cubic TaW2Mo in No. 225 was studied in r2SCAN+SOC, where its calculated band gap equals 0.00 eV. Within DFT-HSE06, tetragonal Sc5SbTe4 in No. 87 is found to have a calculated band gap of 0.00 eV. Within DFT-HSE06, MnP-type IrSi in Pnma is found to have a calculated band gap of 0.00 eV. The (100) surface of MnCu4S5 in I-4 (12.1 Å film) was studied in DFT-HSE06, where its calculated band gap equals 0.00 eV. Within DFT-HSE06, the (001) facet of orthorhombic KAs in No. 19 (17.3 Å film) is found to have a calculated band gap of 1.32 eV. Within DFT-HSE06, the (100) facet of tetragonal HfRuPdGa in No. 119 (6.3 Å film) is found to have a calculated band gap of 0.00 eV. Within HSEsol, tetragonal Ti5WMn4 in No. 123 is found to have a calculated band gap of 0.00 eV. monoclinic ordered CsI0.5Br1.5 in No. 8 was studied in DFT-r2SCAN, where its calculated band gap equals 2.32 eV. Within DFT-r2SCAN, a (010) thin film of La2YRhPd2Sn3 (about 13 Å thick ({10-10} on the underlying hexagonal axes), with Lu for the outermost La) is found to have a calculated band gap of 0.00 eV. Within DFT-PBEsol, the (100) surface of CaCoNiGe2 in I-4m2 (4.0 Å film) is found to have a calculated band gap of 0.00 eV. A 2D form of monoclinic Hf2TaSe6 in No. 12 (2 layers) was studied in DFT (LDA), where its calculated band gap equals 0.00 eV. Within HISS, tetragonal Fe2CoPtNi2 in No. 99 is found to have a calculated band gap of 0.00 eV. Within DFT (LDA), the (100) facet of orthorhombic ordered Cd0.4Zn0.6S0.4Se0.6 in No. 44 (8.0 Å film) is found to have a calculated band gap of 1.53 eV. Within DFT-PBEsol, the (11-20) facet of trigonal BaIrPdO6 in No. 149 (10.5 Å film) is found to have a calculated band gap of 0.00 eV. Within HISS, the (001) surface of PaCl4 in I41/amd (9.4 Å film) is found to have a calculated band gap of 3.54 eV. Within DFT-PBEsol, tetragonal In5GeS4 in No. 87 is found to have a calculated band gap of 0.00 eV. Within DFT-PBEsol, the (100) facet of tetragonal LaRhGeO in No. 129 (4.1 Å film) is found to have a calculated band gap of 0.00 eV. Within PBEsol+DMFT, tetragonal VTe4 in No. 124 is found to have a calculated band gap of 0.00 eV. Within DFT-HSE06, the (100) surface of Ta8Pd in I4/mmm (9.6 Å film) is found to have a calculated band gap of 0.00 eV. Within vdW-DF, the (11-20) facet of trigonal TaWN in No. 156 (6.1 Å film) is found to have a calculated band gap of 0.00 eV. The (010) facet of orthorhombic TaRu in No. 65 (10.1 Å film) was studied in HSEsol, where its calculated band gap equals 0.00 eV. Within sX-LDA, rocksalt barium polonide is found to have a calculated band gap of 1.67 eV. Within DFT-HSE06, the (010) surface of AuAlS2 in P2/c (10.6 Å film) is found to have a calculated band gap of 2.59 eV. Within r2SCAN+rVV10, CoPt3Cu4 in P-1 is found to have a calculated band gap of 0.00 eV. HfNb5C4 in C2/m was studied in HSEsol, where its calculated band gap equals 0.00 eV. The (010) surface of LaScC in Pmmn (4.6 Å film) was studied in DFT-HSE06, where its calculated band gap equals 0.00 eV. A (10-11) film of LaZn2As2 (about 10 Å thick (on the ordered crystal's own axes)) was studied in HSEsol+SOC, where its calculated band gap equals 0.00 eV. Within DFT-HSE06, hexagonal CeNiZn in No. 189 is found to have a calculated band gap of 0.00 eV. Within HISS+SOC, the (001) facet of monoclinic lanthanum diarsenide in No. 14 (15.2 Å film) is found to have a calculated band gap of 0.74 eV. Ca6SeTe5 in C2/m was studied in DFT-HSE06, where its calculated band gap equals 2.39 eV. orthorhombic copper indium disulfide in No. 33 was studied in HISS, where its calculated band gap equals 1.86 eV. Measurements on CuInS2 (I-42d) find a band gap of 1.53 eV (bulk). Within DFT (LDA), a (100) thin film of YMnSiN (about 7 Å thick (on the ordered crystal's own axes), with Fe for the outermost Mn) is found to have a calculated band gap of 0.00 eV.